HSE gives monoclinic ScGa2Cu3O6 (C2/m, No. 12) (remark: doubtful: it includes the strain energy of another functional's geometry) a mixing enthalpy with respect to R-3m ScCuO2 and R-3m GaCuO2 of 25.41 meV/atom.